{"compound": "A-type Y2O3", "space_group": "P-3m1", "lab value": "Y2O3 (cubic, Ia-3): band gap = 5.6 eV", "method": "BEEF-vdW", "calculated max. energy gap near E_F [eV]": 4.232, "calculated E_LUMO − E_HOMO [eV]": 4.232}
{"compound": "ZrAu2Ga", "space_group": "Fm-3m, No. 225", "method": "HSE06 hybrid DFT", "remark": "doubtful: it includes the strain energy of another functional's geometry", "E_form [eV atom⁻¹]": -0.48}
{"compound": "InGaSbBi", "space_group": "I212121, No. 24", "method": "rSCAN", "DOS near E_F (about ±0.4 eV) [states/eV per atom]": 0.063}
{"compound": "CsKSiH6", "space_group": "F-43m", "system": "(110) surface, 11.4 Å film", "method": "GGA-PBEsol", "surface energy σ [J m-2]": 0.17}
{"compound": "Sc2IrCu", "space_group": "Fm-3m, No. 225", "method": "r²SCAN+SOC", "DOS near E_F (about ±0.4 eV) [states/eV per atom]": 0.537}
{"compound": "In3Ga3N5As", "space_group": "Cm, No. 8", "system": "C incorporated on the N sublattice (site 4 of 5), 1 in 15", "method": "DFT-LDA", "remark": "doubtful: it includes the strain energy of another functional's geometry", "substitution energy [eV]": 1.77}
{"compound": "Ba2MgF6", "system": "(100) slab, about 8 Å thick (on the ordered crystal's own axes), with Cl for the outermost F", "method": "HISS", "calculated band gap [eV]": 7.00}
{"compound": "CaAl2O4", "space_group": "P21/m, No. 11", "system": "Pt incorporated on the Al sublattice (site 2 of 2), 12.5% Pt", "method": "r2SCAN meta-GGA", "lattice constant a [Å]": 5.599, "unit cell dimension b [Å]": 3.908, "c-axis lattice parameter [Å]": 7.048, "mean dopant-site bond length (CN = 6) [Å]": 2.073, "relative change in mean atomic volume [%]": 4.588}
{"compound": "TiNbO4", "system": "(110) film, about 7 Å thick ({100} on the underlying tetragonal axes), with S for the outermost O", "method": "GGA-PBEsol", "calculated band gap [eV]": 0.00}
{"compound": "Zn2VO4", "space_group": "C2/m, No. 12", "method": "optB88-vdW", "net magnetization [Bohr magnetons per atom]": 0.14}
{"compound": "Co2Ni8Zn", "space_group": "C2/m", "system": "(100) surface, 18.2 Å film", "method": "GGA-PBEsol", "mean nearest-neighbour distance [Å]": 2.403, "film thickness t from the outermost nuclear positions [Å]": 17.35, "shortest interatomic distance d_min [Å]": 2.306}
{"compound": "Cd2OSe", "space_group": "I-42d", "method": "HSE06 hybrid DFT", "atomic volume [A^3/atom]": 21.6}
{"compound": "La2AgCu", "space_group": "Pmc21, No. 26", "method": "WC", "calculated band gap [eV]": 0.00}
{"compound": "Hf3RhS6", "space_group": "R-3, No. 148", "method": "MACE-MPA-0 (machine-learned potential)", "elastic tensor component C44 [GPa]": 39.54, "Hill-averaged Poisson ratio": 0.273, "polycrystalline longitudinal sound velocity [km/s]": 4.436, "S-wave velocity of the polycrystalline material [km/s]": 2.481, "Debye temperature derived from elastic moduli [K]": 305.4}
{"compound": "ordered Mg0.25Hg0.5Zn0.25S", "space_group": "P3m1, No. 156", "system": "Cu incorporated on the Hg sublattice (site 2 of 2), 1 in 8", "method": "GGA-PBEsol", "remark": "doubtful: the moment doesn't fit the electron count, so bands are partly filled on this k-mesh", "calculated max. energy gap near E_F [eV]": 0.398, "calculated E_LUMO − E_HOMO [eV]": 0.000}
{"compound": "SrPtO3", "space_group": "R-3", "system": "(11-20) surface, 8.3 Å film", "method": "GGA-PBEsol", "surface energy σ [J m-2]": 0.99}
{"compound": "CuSe2", "system": "(10-10) slab, about 10 Å thick", "method": "GGA-PBEsol", "lattice constant a [Å]": 3.789, "unit cell dimension b [Å]": 9.701, "mean nearest-neighbour distance [Å]": 2.405, "thickness d from the bottommost to the topmost atom [Å]": 8.633}
{"compound": "GaVCGe", "system": "2D sheet", "method": "GGA-PBEsol", "DOS near E_F (about ±0.4 eV) [states/eV per atom]": 0.555}
{"compound": "hexagonal CoS", "system": "(10-10) surface, 14.3 Å film", "lab value": "CoS (P63/mmc): work function = 4.21 eV (powder, UPS)", "method": "r2SCAN meta-GGA", "electron work function [eV]": 5.28}
{"compound": "Al7As5Sb2", "space_group": "Imm2, No. 44", "method": "r2SCAN meta-GGA", "calculated max. energy gap near E_F [eV]": 0.925, "calculated E_LUMO − E_HOMO [eV]": 0.925}
{"compound": "Zr2VSe6", "space_group": "R-3, No. 148", "system": "2D sheet, 1 layer", "method": "HSE06+D3(BJ)", "highest spin magnetic moment among all atomic sites [μ_B]": 1.165}
{"compound": "LiCNS", "space_group": "Pnma, No. 62", "system": "neutral missing Li atom, 32-atom cell", "method": "GGA-PBEsol", "remark": "doubtful", "total magnetization of the cell [μ_B]": 0.258, "highest spin magnetic moment among all atomic sites [μ_B]": 0.034}
{"compound": "SnGe2", "space_group": "Cmcm, No. 63", "system": "(110) surface, 8.2 Å film, hydrogen-capped", "method": "HSE06 hybrid DFT", "ionisation energy [eV]": 4.93}
{"compound": "TiMoVO6", "space_group": "P42nm, No. 102", "method": "MACE-MPA-0 (machine-learned potential)", "remark": "doubtful: it relaxed to a cell whose proportions differ from the given one's by over 8%; without LO-TO splitting", "highest-frequency Γ mode without LO–TO splitting [cm⁻¹]": 673}
{"compound": "SrIrSi", "space_group": "P4/nmm, No. 129", "system": "neutral interstitial H atom, 24-atom cell", "method": "r2SCAN meta-GGA", "maximum atomic displacement in the host lattice [Å]": 0.117}
{"compound": "CsLa2CuSe4", "space_group": "Cmcm, No. 63", "system": "Sb incorporated on the Se sublattice (next to 1 Cu), 1 in 16", "method": "r²SCAN+D3(BJ)-ATM", "remark": "doubtful: it includes the strain energy of another functional's geometry", "substitution energy [eV]": 3.21}
{"compound": "ordered Ga0.75Al0.25P", "space_group": "I212121, No. 24", "system": "neutral missing P atom (next to 4 Ga), 32-atom cell", "method": "DFT-LDA", "remark": "doubtful: the moment doesn't fit the electron count, so bands are partly filled on this k-mesh", "total magnetization of the cell [μ_B]": 0.705, "highest spin magnetic moment among all atomic sites [μ_B]": 0.124}
{"compound": "Hf4SnS7Se3", "space_group": "P3m1, No. 156", "method": "HSE06+D3(BJ)", "calculated max. energy gap near E_F [eV]": 1.244, "calculated E_LUMO − E_HOMO [eV]": 1.244}
{"compound": "Sc4RhNi2", "space_group": "R-3m, No. 166", "system": "neutral missing Sc atom (11-fold site), 28-atom cell", "method": "WC", "DOS near E_F (about ±0.4 eV) [states/eV per atom]": 0.681}
{"compound": "RbMgSb", "space_group": "P4/nmm, No. 129", "system": "(100) surface, 7.3 Å film", "method": "HSE06 hybrid DFT", "surface energy σ [J m-2]": 0.43}
{"compound": "Np2Rh2In", "space_group": "P4/mbm, No. 127", "system": "(100) surface, 3.7 Å film", "method": "GGA-PBEsol", "remark": "doubtful: differences from other cells or methods may come from unequal k-meshes, smearings or other settings", "highest spin magnetic moment among all atomic sites [μ_B]": 3.402}
{"compound": "Ti2V2W3", "space_group": "R-3m", "method": "r2SCAN meta-GGA", "atomic volume [A^3/atom]": 15.2}